Formula	Space group	System	Theory	Result	expt.
monoclinic ScOF	-	-	r2SCAN meta-GGA	electronic permittivity 3.51; lowest optical vibration 88 cm⁻¹; highest vibration at Γ, with the longitudinal shift 733 cm⁻¹; largest principal refractive index 1.94; largest principal Born charge of Sc 3.99 e	-
orthorhombic MgMnB4	Pbam, no. 55	-	a learned potential, Reuss's bound at 300 K, on a structure that the potential relaxed and DFT didn't	Reuss bulk modulus at 300 K by a learned potential 167.7 GPa	-
Pd15P2	R-3	-	r2SCAN meta-GGA	share of sunlight that a flat surface absorbs 37 %; plasmonic quality −ε1/ε2 at 633 nm 0.40; reflectance at 633 nm 65 %; transmittance of daylight through a film 10 nm thick 23 %; contrast of the reflectance between polarisations at 633 nm 2 points; ratio of the second-greatest to the greatest of the three principal plasma energies 1	-
rhombohedral Li2AlB4	R-3m, no. 166	-	r2SCAN meta-GGA	volume 10.4 Å³ per atom	-
hexagonal Rb2HfBr6	P6_3mc, no. 186	-	r2SCAN+rVV10, averaged at 300 K	mean hole mass 2.32 mₑ	-
triclinic Sn2(BF4)IF2	P1, no. 1	-	r2SCAN+rVV10	net magnetic moment 0.00 μB per atom	-
triclinic CdZn(CO3)2	P-1, no. 2	temperature: 300, mass of: Zn, mass: 24.3	Boltzmann equation in r2SCAN, with Zn's mass set to 24.3	share of the lattice thermal conductivity that is tunnelling between modes at 300 K by the Boltzmann equation in r2SCAN, with one element's mass changed 24 %; share of the heat-carrying phonons' scattering that is by four-phonon collisions at 300 K by the Boltzmann equation in r2SCAN, with one element's mass changed 10 %; free path beyond which half of the heat is carried at 300 K by the Boltzmann equation in r2SCAN, with one element's mass changed 14.9 nm	-
monoclinic TaSe2Br2	C2/m, no. 12	-	HSE06+D3	calculated band gap 1.22 eV	-
orthorhombic K2PtTe2	Immm, no. 71	-	r2SCAN+rVV10	volume 31.8 Å³ per atom	-
orthorhombic SnCl2	Pnma	-	r2SCAN+rVV10	formation energy -1.19 eV per atom	formation enthalpy = -325.1 kJ/mol (298 K)
tetragonal Mg4Ag3Bi	P4/mmm, no. 123	-	DFT (PBEsol)	resistivity at 300 K 11.7 μΩ cm	-
tetragonal Ba2PaS6	I-4m2, no. 119	-	r2SCAN meta-GGA	volume 26.1 Å³ per atom	-
Mg2TlAl	Fm-3m	-	r2SCAN meta-GGA	volume 21.7 Å³ per atom	-
monoclinic La2AgSBr5	Cm, no. 8	-	r2SCAN meta-GGA	formation energy -1.91 eV per atom	-
tetragonal AgHF2	P4/mmm, no. 123	-	r2SCAN+D4	volume 11.6 Å³ per atom	-
CsCON	R-3c	-	r2SCAN meta-GGA	highest vibration at Γ, without the longitudinal shift 1540 cm⁻¹	-